Relaxed structures from a DFT study of the reaction O-H* + ZrCl4 → O-ZrCl3* + HCl (first ligand exchange) on amorphous InGaZnO4 with 6.9 OH per nm²

They can include metastable forms, forms that only their symmetry keeps from distorting, and reference structures, such as a clean host or a free molecule. Many lattices were held, and may come from another functional. Learned potentials proposed many of the starting structures, and made any amorphous part.

A slab (4 Cl, 12 Ga, 14 H, 12 In, 55 O, 12 Zn and 1 Zr atoms), relaxed in r2SCAN+rVV10 with the first 49 atoms held:
110
Lattice="10.829 0 0 0.3179 10.7511 0 0 0 27.5" pbc="T T F"
H 6.159 1.301 6.038
H 9.985 6.903 6
O 6.706 1.677 6.732
H 1.831 8.44 6.737
O 10.09 6.826 6.95
O 8.868 9.608 7.05
H 6.772 5.285 7.134
O 2.513 8.651 7.381
H 3.297 10.146 7.561
Zn 3.717 7.121 7.902
Zn 6.086 3.032 8.03
O 6.423 4.947 7.963
O 2.601 5.678 8.016
In 7.698 0.346 8.124
Zn 0.766 6.134 8.088
Ga 9.493 8.29 8.071
O 3.888 10.652 8.162
O 5.386 7.717 8.442
O 4.489 2.702 9.114
O 0.259 7.92 9.051
O 1.716 3.176 9.243
Zn 1.709 9.127 9.236
Ga 4.83 9.322 9.173
O 7.258 2.042 9.269
In 2.622 1.39 9.402
H 9.552 5.044 9.396
O 10.501 5.272 9.447
O 6.345 10.305 9.376
O 8.415 7.617 9.45
In 3.377 4.463 9.578
In 6.727 6.307 9.645
O 9.246 10.389 9.787
O 0.994 0.127 9.881
O 3.435 8.629 10.243
In 5.629 1.426 10.6
O 8.09 4.944 10.619
O 4.987 5.459 10.582
Ga 10.218 0.599 10.681
O 9.913 2.411 10.734
Zn 8.079 2.971 10.749
In 10.23 7.105 10.838
In 7.68 9.351 10.783
In 0.573 3.853 10.89
O 3.678 0.929 11.12
O 2.184 5.177 11.183
Zn 4.381 7.154 11.381
O 6.287 7.765 11.385
O 6.467 2.804 11.964
Zn 2.419 8.977 11.968
O 0.586 8.463 11.945
O 6.591 0.091 11.966
O 1.552 2.371 12.19
O 10.392 5.511 12.213
Zn 5.662 4.589 12.303
O 8.798 8.312 12.345
Ga 8.657 4.969 12.453
O 10.031 0.312 12.553
Ga 2.924 1.24 12.856
O 3.299 7.338 12.909
Ga 10.247 9.287 13.124
O 8.863 3.255 13.194
O 7.135 5.707 13.192
Ga 7.167 7.567 13.179
In 2.286 5.443 13.274
O 3.007 10.162 13.298
In 10.741 2.193 13.469
In 6.535 1.322 13.565
O 4.231 4.605 13.668
O 4.433 1.668 13.912
Zn 4.085 8.625 14.139
O 5.942 8.675 14.14
O 0.929 4.121 14.502
O 1.585 1.345 14.646
Ga 4.701 3.267 14.815
O 1.3 6.647 14.782
O 7.516 0.108 14.939
O 8.228 7.837 14.914
O 10.761 9.59 14.918
Zn 1.816 10.23 14.898
O 6.572 2.961 15.048
Ga 8.376 3.374 15.023
H 1.837 7.347 15.213
O 9.094 4.998 15.403
Ga 7.129 9.247 15.433
O 9.772 2.179 15.468
Zn 9.271 0.367 15.667
Ga 10.961 5.465 15.691
O 2.835 8.737 15.67
In 1.371 2.729 16.139
Ga 8.383 6.515 16.214
O 3.558 3.186 16.313
H 3.058 8.731 16.608
Zn 10.701 8.58 16.651
O 10.132 6.82 16.804
H 3.761 3.819 17.014
O 0.859 4.47 17.185
O 6.906 6.172 17.166
O 7.023 9.195 17.265
O 9.637 10.186 17.422
O 1.025 1.152 17.558
H 8.722 9.882 17.642
H 1.853 0.677 17.715
H 6.653 6.968 17.65
H 6.491 9.888 17.671
H 0.276 4.417 17.955
Cl 1.378 9.005 18.415
Cl 9.276 2.473 18.741
Zr 10.451 0.412 19.082
Cl 9.225 9.996 20.455
Cl 1.224 0.917 20.745

A slab (4 Cl, 12 Ga, 14 H, 12 In, 55 O, 12 Zn and 1 Zr atoms), relaxed in r2SCAN+rVV10 with the first 49 atoms held:
110
Lattice="10.829 0 0 0.3179 10.7511 0 0 0 27.5" pbc="T T F"
H 6.159 1.301 6.038
H 9.985 6.903 6
O 6.706 1.677 6.732
H 1.831 8.44 6.737
O 10.09 6.826 6.95
O 8.868 9.608 7.05
H 6.772 5.285 7.134
O 2.513 8.651 7.381
H 3.297 10.146 7.561
Zn 3.717 7.121 7.902
Zn 6.086 3.032 8.03
O 6.423 4.947 7.963
O 2.601 5.678 8.016
In 7.698 0.346 8.124
Zn 0.766 6.134 8.088
Ga 9.493 8.29 8.071
O 3.888 10.652 8.162
O 5.386 7.717 8.442
O 4.489 2.702 9.114
O 0.259 7.92 9.051
O 1.716 3.176 9.243
Zn 1.709 9.127 9.236
Ga 4.83 9.322 9.173
O 7.258 2.042 9.269
In 2.622 1.39 9.402
H 9.552 5.044 9.396
O 10.501 5.272 9.447
O 6.345 10.305 9.376
O 8.415 7.617 9.45
In 3.377 4.463 9.578
In 6.727 6.307 9.645
O 9.246 10.389 9.787
O 0.994 0.127 9.881
O 3.435 8.629 10.243
In 5.629 1.426 10.6
O 8.09 4.944 10.619
O 4.987 5.459 10.582
Ga 10.218 0.599 10.681
O 9.913 2.411 10.734
Zn 8.079 2.971 10.749
In 10.23 7.105 10.838
In 7.68 9.351 10.783
In 0.573 3.853 10.89
O 3.678 0.929 11.12
O 2.184 5.177 11.183
Zn 4.381 7.154 11.381
O 6.287 7.765 11.385
O 6.467 2.804 11.964
Zn 2.419 8.977 11.968
O 0.572 8.485 11.926
O 6.64 0.122 11.964
O 10.409 5.524 12.215
O 1.53 2.382 12.284
Zn 5.671 4.595 12.294
Ga 8.667 4.987 12.446
O 8.79 8.311 12.374
O 10.021 0.327 12.561
Ga 2.919 1.244 12.823
O 3.252 7.342 12.875
Ga 10.247 9.3 13.121
O 8.895 3.294 13.197
O 7.143 5.719 13.192
Ga 7.144 7.584 13.176
In 2.237 5.469 13.271
O 2.888 10.217 13.311
In 6.475 1.298 13.595
In 10.732 2.17 13.581
O 4.21 4.654 13.639
O 4.377 1.708 13.915
O 5.857 8.748 13.912
Zn 4.022 8.623 14.121
O 0.926 4.153 14.551
O 1.213 6.708 14.748
Ga 4.711 3.327 14.775
O 1.475 1.345 14.886
O 10.672 9.619 14.934
O 6.55 2.994 14.996
Ga 8.346 3.412 15.005
O 8.024 7.89 15.004
Zn 1.775 10.218 14.972
O 7.239 0.094 15.13
H 1.777 7.363 15.22
O 9.069 5.031 15.439
Ga 6.777 9.221 15.443
O 9.614 2.125 15.472
Zn 9.055 0.316 15.64
O 2.819 8.694 15.638
Ga 10.913 5.535 15.705
In 1.535 2.886 16.201
Ga 8.297 6.535 16.24
O 3.667 3.299 16.342
H 3.297 8.776 16.475
Zn 10.545 8.684 16.71
O 10.05 6.901 16.817
O 5.668 8.883 16.841
H 3.951 3.906 17.036
O 0.891 4.614 17.199
O 6.846 6.137 17.211
H 6.289 6.931 17.279
O 9.598 10.355 17.493
H 5.868 9.431 17.614
H 2.096 0.984 17.969
O 1.331 1.576 17.955
H 0.314 4.531 17.971
Cl 1.457 9.292 18.254
H 8.057 10.514 18.286
Zr 10.424 0.63 18.687
Cl 9.357 2.778 18.675
Cl 6.688 0.032 19.039
Cl 10.225 0.042 20.945

A slab (4 Cl, 12 Ga, 14 H, 12 In, 55 O, 12 Zn and 1 Zr atoms), relaxed in r2SCAN+rVV10 with the first 49 atoms held:
110
Lattice="10.829 0 0 0.3179 10.7511 0 0 0 27.5" pbc="T T F"
H 6.159 1.301 6.038
H 9.985 6.903 6
O 6.706 1.677 6.732
H 1.831 8.44 6.737
O 10.09 6.826 6.95
O 8.868 9.608 7.05
H 6.772 5.285 7.134
O 2.513 8.651 7.381
H 3.297 10.146 7.561
Zn 3.717 7.121 7.902
Zn 6.086 3.032 8.03
O 6.423 4.947 7.963
O 2.601 5.678 8.016
In 7.698 0.346 8.124
Zn 0.766 6.134 8.088
Ga 9.493 8.29 8.071
O 3.888 10.652 8.162
O 5.386 7.717 8.442
O 4.489 2.702 9.114
O 0.259 7.92 9.051
O 1.716 3.176 9.243
Zn 1.709 9.127 9.236
Ga 4.83 9.322 9.173
O 7.258 2.042 9.269
In 2.622 1.39 9.402
H 9.552 5.044 9.396
O 10.501 5.272 9.447
O 6.345 10.305 9.376
O 8.415 7.617 9.45
In 3.377 4.463 9.578
In 6.727 6.307 9.645
O 9.246 10.389 9.787
O 0.994 0.127 9.881
O 3.435 8.629 10.243
In 5.629 1.426 10.6
O 8.09 4.944 10.619
O 4.987 5.459 10.582
Ga 10.218 0.599 10.681
O 9.913 2.411 10.734
Zn 8.079 2.971 10.749
In 10.23 7.105 10.838
In 7.68 9.351 10.783
In 0.573 3.853 10.89
O 3.678 0.929 11.12
O 2.184 5.177 11.183
Zn 4.381 7.154 11.381
O 6.287 7.765 11.385
O 6.467 2.804 11.964
Zn 2.419 8.977 11.968
O 0.548 8.538 11.865
O 6.543 0.049 11.993
O 1.528 2.368 12.154
O 10.405 5.526 12.205
Zn 5.664 4.557 12.285
Ga 8.678 4.981 12.426
O 9.949 0.327 12.533
O 8.754 8.3 12.49
Ga 2.89 1.202 12.894
O 3.325 7.345 12.911
Ga 7.084 7.534 13.057
Ga 10.28 9.319 13.135
O 8.941 3.307 13.192
O 7.176 5.703 13.209
In 2.332 5.464 13.254
O 3.059 10.116 13.331
In 10.738 2.124 13.474
In 6.465 1.205 13.643
O 4.295 4.68 13.686
O 4.411 1.744 13.928
Zn 4.073 8.637 14.225
O 5.994 8.325 14.283
O 1.596 1.322 14.504
O 1.02 6.712 14.457
O 1.054 4.098 14.562
Ga 4.789 3.345 14.839
O 10.697 9.572 14.915
O 6.619 2.869 15.021
Ga 8.381 3.379 14.975
H 1.542 7.34 15.008
O 7.732 10.684 15.055
Zn 1.81 10.294 15.287
O 9.025 5.068 15.446
H 5.745 6.063 15.413
O 9.682 2.135 15.478
Ga 10.904 5.405 15.491
O 2.739 8.613 15.682
Ga 6.895 9.17 15.689
Zn 9.174 0.319 15.8
O 8.209 7.881 16.037
In 1.602 2.624 16.12
O 6.113 5.557 16.152
O 3.641 3.31 16.334
Zn 10.105 8.398 16.433
Ga 7.814 6.135 16.451
H 3.179 8.588 16.544
O 5.488 9.352 16.814
H 3.73 4.081 16.923
O 10.803 6.677 16.91
O 1.47 0.739 17.036
O 0.381 4.082 17.206
H 10.387 3.594 17.376
H 5.527 10.104 17.412
O 9.943 10.079 17.421
H 0.83 0.534 17.729
H 9.425 10.071 18.231
Cl 2.818 5.82 18.275
Cl 8.422 5.557 18.523
Zr 0.444 5.873 18.684
Cl 11.022 7.888 19.902
Cl 10.948 4.157 20.322

A slab (4 Cl, 12 Ga, 14 H, 12 In, 55 O, 12 Zn and 1 Zr atoms), relaxed in r2SCAN+rVV10 with the first 49 atoms held:
110
Lattice="10.829 0 0 0.3179 10.7511 0 0 0 27.5" pbc="T T F"
H 6.159 1.301 6.038
H 9.985 6.903 6
O 6.706 1.677 6.732
H 1.831 8.44 6.737
O 10.09 6.826 6.95
O 8.868 9.608 7.05
H 6.772 5.285 7.134
O 2.513 8.651 7.381
H 3.297 10.146 7.561
Zn 3.717 7.121 7.902
Zn 6.086 3.032 8.03
O 6.423 4.947 7.963
O 2.601 5.678 8.016
In 7.698 0.346 8.124
Zn 0.766 6.134 8.088
Ga 9.493 8.29 8.071
O 3.888 10.652 8.162
O 5.386 7.717 8.442
O 4.489 2.702 9.114
O 0.259 7.92 9.051
O 1.716 3.176 9.243
Zn 1.709 9.127 9.236
Ga 4.83 9.322 9.173
O 7.258 2.042 9.269
In 2.622 1.39 9.402
H 9.552 5.044 9.396
O 10.501 5.272 9.447
O 6.345 10.305 9.376
O 8.415 7.617 9.45
In 3.377 4.463 9.578
In 6.727 6.307 9.645
O 9.246 10.389 9.787
O 0.994 0.127 9.881
O 3.435 8.629 10.243
In 5.629 1.426 10.6
O 8.09 4.944 10.619
O 4.987 5.459 10.582
Ga 10.218 0.599 10.681
O 9.913 2.411 10.734
Zn 8.079 2.971 10.749
In 10.23 7.105 10.838
In 7.68 9.351 10.783
In 0.573 3.853 10.89
O 3.678 0.929 11.12
O 2.184 5.177 11.183
Zn 4.381 7.154 11.381
O 6.287 7.765 11.385
O 6.467 2.804 11.964
Zn 2.419 8.977 11.968
O 0.559 8.519 11.875
O 6.586 0.068 11.999
O 1.528 2.354 12.122
O 10.399 5.534 12.211
Zn 5.658 4.561 12.299
Ga 8.674 4.978 12.443
O 9.944 0.35 12.526
O 8.759 8.317 12.457
Ga 2.888 1.193 12.87
O 3.308 7.318 12.906
Ga 7.109 7.54 13.072
Ga 10.279 9.34 13.098
O 8.912 3.311 13.223
In 2.302 5.427 13.282
O 7.174 5.71 13.253
O 3.041 10.11 13.324
In 10.752 2.174 13.477
In 6.533 1.259 13.625
O 4.272 4.614 13.688
O 4.448 1.648 13.881
O 5.978 8.418 14.23
Zn 4.061 8.616 14.177
O 1.649 1.36 14.473
O 1.003 4.058 14.553
O 1.201 6.643 14.688
Ga 4.71 3.227 14.796
O 10.758 9.672 14.847
O 6.597 2.957 15.017
Ga 8.406 3.37 15.037
H 1.755 7.323 15.134
O 7.298 0.046 15.207
Zn 1.831 10.346 15.211
O 9.701 2.078 15.445
O 8.436 7.962 15.532
O 9.143 4.926 15.638
Ga 7.022 9.116 15.584
Ga 0.24 5.36 15.75
H 6.287 5.86 15.694
O 2.781 8.722 15.677
Zn 9.15 0.303 15.798
In 1.549 2.559 16.145
O 3.666 3.089 16.341
Zn 10.351 8.455 16.292
O 6.651 6.001 16.582
Ga 8.546 6.425 16.577
H 3.08 8.598 16.584
H 3.729 3.896 16.882
Cl 3.658 6.158 16.914
O 10.403 6.697 16.94
O 1.395 0.67 17.036
O 5.967 8.751 17.104
O 0.948 4.262 17.189
O 9.982 10.062 17.402
H 0.622 0.437 17.571
H 5.674 9.506 17.63
H 0.617 4.394 18.083
H 9.38 9.933 18.143
Zr 5.571 6.824 18.234
Cl 8.054 7.049 18.85
Cl 5.45 4.923 19.639
Cl 4.525 8.426 19.672

A slab (4 Cl, 12 Ga, 14 H, 12 In, 55 O, 12 Zn and 1 Zr atoms), relaxed in r2SCAN+rVV10 with the first 49 atoms held:
110
Lattice="10.829 0 0 0.3179 10.7511 0 0 0 27.5" pbc="T T F"
H 6.159 1.301 6.038
H 9.985 6.903 6
O 6.706 1.677 6.732
H 1.831 8.44 6.737
O 10.09 6.826 6.95
O 8.868 9.608 7.05
H 6.772 5.285 7.134
O 2.513 8.651 7.381
H 3.297 10.146 7.561
Zn 3.717 7.121 7.902
Zn 6.086 3.032 8.03
O 6.423 4.947 7.963
O 2.601 5.678 8.016
In 7.698 0.346 8.124
Zn 0.766 6.134 8.088
Ga 9.493 8.29 8.071
O 3.888 10.652 8.162
O 5.386 7.717 8.442
O 4.489 2.702 9.114
O 0.259 7.92 9.051
O 1.716 3.176 9.243
Zn 1.709 9.127 9.236
Ga 4.83 9.322 9.173
O 7.258 2.042 9.269
In 2.622 1.39 9.402
H 9.552 5.044 9.396
O 10.501 5.272 9.447
O 6.345 10.305 9.376
O 8.415 7.617 9.45
In 3.377 4.463 9.578
In 6.727 6.307 9.645
O 9.246 10.389 9.787
O 0.994 0.127 9.881
O 3.435 8.629 10.243
In 5.629 1.426 10.6
O 8.09 4.944 10.619
O 4.987 5.459 10.582
Ga 10.218 0.599 10.681
O 9.913 2.411 10.734
Zn 8.079 2.971 10.749
In 10.23 7.105 10.838
In 7.68 9.351 10.783
In 0.573 3.853 10.89
O 3.678 0.929 11.12
O 2.184 5.177 11.183
Zn 4.381 7.154 11.381
O 6.287 7.765 11.385
O 6.467 2.804 11.964
Zn 2.419 8.977 11.968
O 0.586 8.462 11.946
O 6.594 0.093 11.965
O 1.554 2.37 12.189
O 10.392 5.51 12.213
Zn 5.662 4.589 12.303
O 8.798 8.312 12.344
Ga 8.658 4.967 12.453
O 10.031 0.312 12.553
Ga 2.926 1.239 12.856
O 3.299 7.338 12.909
Ga 10.247 9.286 13.124
O 8.864 3.253 13.195
O 7.136 5.705 13.192
Ga 7.169 7.565 13.179
In 2.287 5.442 13.274
O 3.01 10.161 13.298
In 10.744 2.193 13.468
In 6.539 1.323 13.565
O 4.232 4.605 13.668
O 4.435 1.667 13.912
Zn 4.087 8.622 14.14
O 5.944 8.673 14.14
O 0.93 4.12 14.499
O 1.586 1.344 14.644
Ga 4.703 3.266 14.814
O 1.303 6.645 14.782
O 7.517 0.107 14.939
O 8.229 7.834 14.914
O 10.762 9.589 14.919
Zn 1.817 10.228 14.896
O 6.574 2.96 15.048
Ga 8.378 3.372 15.024
H 1.838 7.347 15.212
O 9.097 4.996 15.405
Ga 7.132 9.245 15.433
O 9.775 2.178 15.468
Zn 9.274 0.366 15.662
Ga 10.963 5.465 15.69
O 2.835 8.737 15.671
In 1.376 2.729 16.138
Ga 8.385 6.513 16.216
O 3.562 3.188 16.314
H 3.053 8.73 16.61
Zn 10.701 8.583 16.658
O 10.134 6.822 16.803
H 3.751 3.842 16.999
O 0.869 4.473 17.183
O 6.908 6.163 17.166
O 7.025 9.181 17.265
O 9.641 10.198 17.426
O 1.037 1.156 17.559
H 6.642 6.966 17.633
H 1.865 0.683 17.721
H 6.479 9.857 17.68
H 8.728 9.895 17.651
H 0.283 4.413 17.951
Cl 1.373 9.007 18.423
Cl 9.32 2.514 18.743
Zr 10.456 0.43 19.082
Cl 9.197 10.058 20.455
Cl 1.233 0.899 20.751

A slab (4 Cl, 12 Ga, 14 H, 12 In, 55 O, 12 Zn and 1 Zr atoms), relaxed in r2SCAN+rVV10 with the first 49 atoms held:
110
Lattice="10.829 0 0 0.3179 10.7511 0 0 0 27.5" pbc="T T F"
H 6.159 1.301 6.038
H 9.985 6.903 6
O 6.706 1.677 6.732
H 1.832 8.44 6.737
O 10.09 6.826 6.95
O 8.868 9.608 7.05
H 6.772 5.285 7.134
O 2.513 8.651 7.381
H 3.297 10.146 7.561
Zn 3.717 7.121 7.902
Zn 6.086 3.032 8.03
O 6.423 4.947 7.963
O 2.601 5.678 8.016
In 7.698 0.346 8.124
Zn 0.766 6.134 8.088
Ga 9.493 8.29 8.071
O 3.888 10.652 8.162
O 5.386 7.717 8.442
O 4.489 2.702 9.114
O 0.259 7.92 9.051
O 1.716 3.176 9.243
Zn 1.709 9.127 9.236
Ga 4.83 9.322 9.173
O 7.258 2.042 9.269
In 2.622 1.39 9.402
H 9.552 5.044 9.396
O 10.501 5.272 9.447
O 8.415 7.617 9.45
O 6.345 10.305 9.376
In 3.377 4.463 9.578
In 6.727 6.307 9.645
O 9.246 10.39 9.787
O 0.994 0.127 9.881
O 3.435 8.628 10.243
In 5.629 1.426 10.6
O 8.09 4.944 10.619
O 4.987 5.459 10.582
Ga 10.218 0.599 10.681
O 9.913 2.411 10.734
Zn 8.079 2.971 10.749
In 10.23 7.105 10.838
In 7.68 9.351 10.783
In 0.573 3.853 10.89
O 3.678 0.929 11.12
O 2.184 5.177 11.183
Zn 4.381 7.154 11.381
O 6.286 7.765 11.385
O 6.467 2.804 11.964
Zn 2.419 8.978 11.968
O 0.561 8.513 11.88
O 6.592 0.073 11.989
O 1.535 2.367 12.136
O 10.408 5.541 12.218
Zn 5.663 4.565 12.288
Ga 8.678 4.983 12.435
O 9.957 0.351 12.531
O 8.757 8.32 12.464
Ga 2.897 1.199 12.878
O 3.299 7.313 12.902
Ga 7.098 7.544 13.087
Ga 10.277 9.341 13.093
O 8.925 3.32 13.219
O 7.177 5.715 13.22
In 2.288 5.42 13.28
O 3.047 10.107 13.33
In 10.761 2.176 13.486
In 6.51 1.233 13.629
O 4.235 4.582 13.632
O 4.44 1.663 13.909
O 5.998 8.543 14.186
Zn 4.078 8.592 14.163
O 1.652 1.343 14.48
O 0.969 4.045 14.575
Ga 4.748 3.273 14.793
O 1.269 6.595 14.781
O 10.773 9.635 14.85
O 6.605 2.913 15.017
Ga 8.396 3.34 15.02
O 7.345 0.039 15.195
H 1.816 7.308 15.197
Zn 1.872 10.304 15.197
O 9.708 2.074 15.446
O 8.389 7.902 15.528
Ga 7.036 9.129 15.59
O 9.111 4.885 15.677
O 2.808 8.64 15.669
Zn 9.192 0.295 15.797
Ga 0.243 5.343 15.796
In 1.593 2.562 16.139
Cl 5.84 5.996 16.195
O 3.687 3.162 16.332
Zn 10.343 8.417 16.276
Ga 8.516 6.378 16.552
H 3.094 8.564 16.595
O 1.453 0.661 17.022
H 3.872 3.816 17.024
O 10.358 6.679 16.978
O 1.013 4.273 17.215
O 6.162 8.894 17.255
O 9.971 10.022 17.396
H 0.718 0.425 17.605
H 5.667 9.666 17.558
H 0.696 4.389 18.115
H 9.352 9.949 18.128
O 7.725 6.495 18.251
Zr 5.643 7.085 18.486
Cl 3.527 8.26 18.673
H 8.344 6.749 18.948
Cl 4.711 5.004 19.224
Cl 6.543 7.973 20.508

A slab (4 Cl, 12 Ga, 14 H, 12 In, 55 O, 12 Zn and 1 Zr atoms), relaxed in r2SCAN+rVV10 with the first 49 atoms held:
110
Lattice="10.829 0 0 0.3179 10.7511 0 0 0 27.5" pbc="T T F"
H 6.159 1.301 6.038
H 9.985 6.903 6
O 6.706 1.677 6.732
H 1.831 8.44 6.737
O 10.09 6.826 6.95
O 8.868 9.608 7.05
H 6.772 5.285 7.134
O 2.513 8.651 7.381
H 3.297 10.146 7.561
Zn 3.717 7.121 7.902
Zn 6.086 3.032 8.03
O 6.423 4.947 7.963
O 2.601 5.678 8.016
In 7.698 0.346 8.124
Zn 0.766 6.134 8.088
Ga 9.493 8.29 8.071
O 3.888 10.652 8.162
O 5.386 7.717 8.442
O 4.489 2.702 9.114
O 0.259 7.92 9.051
O 1.716 3.176 9.243
Zn 1.709 9.127 9.236
Ga 4.83 9.322 9.173
O 7.258 2.042 9.269
In 2.622 1.39 9.402
H 9.552 5.044 9.396
O 10.501 5.272 9.447
O 6.345 10.305 9.376
O 8.415 7.617 9.45
In 3.377 4.463 9.578
In 6.727 6.307 9.645
O 9.246 10.389 9.787
O 0.994 0.127 9.881
O 3.435 8.629 10.243
In 5.629 1.426 10.6
O 8.09 4.944 10.619
O 4.987 5.459 10.582
Ga 10.218 0.599 10.681
O 9.913 2.411 10.734
Zn 8.079 2.971 10.749
In 10.23 7.105 10.838
In 7.68 9.351 10.783
In 0.573 3.853 10.89
O 3.678 0.929 11.12
O 2.184 5.177 11.183
Zn 4.381 7.154 11.381
O 6.287 7.765 11.385
O 6.467 2.804 11.964
Zn 2.419 8.977 11.968
O 0.547 8.52 11.89
O 6.589 0.083 11.982
O 1.533 2.346 12.241
O 10.405 5.53 12.207
Zn 5.662 4.567 12.284
O 9.98 0.346 12.546
Ga 8.677 4.976 12.455
O 8.744 8.301 12.485
Ga 2.925 1.209 12.857
O 3.298 7.346 12.904
Ga 7.073 7.528 13.066
Ga 10.246 9.329 13.114
O 8.882 3.287 13.204
O 7.15 5.706 13.205
In 2.286 5.451 13.287
O 2.987 10.151 13.317
In 10.731 2.192 13.55
In 6.525 1.305 13.602
O 4.207 4.562 13.574
O 4.414 1.668 13.93
O 6.014 8.516 14.171
Zn 4.071 8.467 14.293
O 0.96 4.126 14.521
O 1.199 6.728 14.702
O 1.488 1.304 14.763
Ga 4.709 3.298 14.79
O 10.702 9.594 14.891
Zn 1.803 10.167 14.939
O 6.57 2.992 14.998
Ga 8.359 3.472 15.03
O 7.404 0.08 15.066
H 1.767 7.322 15.228
O 9.09 5.12 15.363
O 9.664 2.211 15.509
Ga 6.944 9.253 15.581
Zn 9.185 0.379 15.713
Ga 10.982 5.479 15.693
O 2.931 8.913 15.834
O 8.255 8.101 16.037
In 1.525 2.758 16.171
Cl 4.428 6.468 16.207
O 3.631 3.29 16.324
Zn 10.278 8.535 16.549
Ga 8.45 6.365 16.658
H 3.713 4.143 16.785
O 5.609 9.567 16.835
O 10.271 6.706 16.982
O 1.003 4.512 17.14
H 5.623 10.458 17.212
O 10.152 10.337 17.4
O 7.329 5.404 17.646
Zr 3.79 8.554 17.605
H 0.233 0.759 17.678
O 0.942 1.445 17.834
H 0.636 4.662 18.018
H 6.638 5.921 18.085
H 1.709 0.959 18.228
H 9.607 10.361 18.195
Cl 1.623 8.153 18.584
Cl 3.476 0.086 18.678
Cl 5.133 7.426 19.305

A slab (3 Cl, 12 Ga, 13 H, 12 In, 55 O, 12 Zn and 1 Zr atoms), relaxed in r2SCAN+rVV10 with the first 49 atoms held:
108
Lattice="10.829 0 0 0.3179 10.7511 0 0 0 27.5" pbc="T T F"
H 6.159 1.301 6.038
H 9.985 6.903 6
O 6.706 1.677 6.732
H 1.831 8.44 6.737
O 10.09 6.826 6.95
O 8.868 9.608 7.05
H 6.772 5.285 7.134
O 2.513 8.651 7.381
H 3.297 10.146 7.561
Zn 3.717 7.121 7.902
Zn 6.086 3.032 8.03
O 6.423 4.947 7.963
O 2.601 5.678 8.016
In 7.698 0.346 8.124
Zn 0.766 6.134 8.088
Ga 9.493 8.29 8.071
O 3.888 10.652 8.162
O 5.386 7.717 8.442
O 4.489 2.702 9.114
O 0.259 7.92 9.051
O 1.716 3.176 9.243
Zn 1.709 9.127 9.236
Ga 4.83 9.322 9.173
O 7.258 2.042 9.269
In 2.622 1.39 9.402
H 9.552 5.044 9.396
O 10.501 5.272 9.447
O 6.345 10.305 9.376
O 8.415 7.617 9.45
In 3.377 4.463 9.578
In 6.727 6.307 9.645
O 9.246 10.389 9.787
O 0.994 0.127 9.881
O 3.435 8.629 10.243
In 5.629 1.426 10.6
O 8.09 4.944 10.619
O 4.987 5.459 10.582
Ga 10.218 0.599 10.681
O 9.913 2.411 10.734
Zn 8.079 2.971 10.749
In 10.23 7.105 10.838
In 7.68 9.351 10.783
In 0.573 3.853 10.89
O 3.678 0.929 11.12
O 2.184 5.177 11.183
Zn 4.381 7.154 11.381
O 6.287 7.765 11.385
O 6.467 2.804 11.964
Zn 2.419 8.977 11.968
O 0.557 8.526 11.861
O 6.561 0.07 11.991
O 10.436 5.541 12.212
O 1.525 2.37 12.284
Zn 5.686 4.582 12.279
Ga 8.702 4.992 12.433
O 8.758 8.304 12.436
O 9.999 0.361 12.547
Ga 2.909 1.229 12.833
O 3.265 7.353 12.886
Ga 7.105 7.547 13.096
Ga 10.253 9.336 13.073
O 8.936 3.318 13.177
O 7.192 5.713 13.223
In 2.229 5.455 13.28
O 2.96 10.182 13.325
In 6.451 1.251 13.629
O 4.222 4.683 13.588
In 10.766 2.2 13.657
O 4.36 1.721 13.919
O 5.949 8.472 14.163
Zn 4.064 8.577 14.188
O 0.976 4.063 14.623
Ga 4.711 3.359 14.731
O 1.168 6.672 14.725
O 10.709 9.585 14.84
O 1.465 1.322 14.895
O 6.533 2.991 14.94
Ga 8.303 3.438 14.949
Zn 1.8 10.197 14.98
O 7.21 0.03 15.15
H 1.733 7.332 15.192
O 9.444 2.059 15.432
O 9.112 4.964 15.517
O 8.312 8.008 15.546
Ga 6.858 9.142 15.644
Zn 9.037 0.218 15.676
O 2.787 8.664 15.658
Ga 0.189 5.424 15.786
O 3.78 3.45 16.329
In 1.728 2.754 16.359
Zn 10.227 8.476 16.404
Ga 8.396 6.395 16.488
H 3.142 8.717 16.558
H 3.887 4.272 16.824
H 10.155 2.116 16.869
O 10.194 6.696 16.993
O 5.686 8.909 17.006
O 1.272 4.671 17.188
O 6.865 5.956 17.305
O 9.986 10.203 17.37
H 6.365 6.76 17.512
O 10.877 2.017 17.559
H 5.638 9.634 17.638
Cl 2.681 0.919 17.985
H 0.886 4.786 18.064
Zr 0.216 0.185 18.499
Cl 1.603 8.735 18.637
Cl 10.19 0.605 20.646
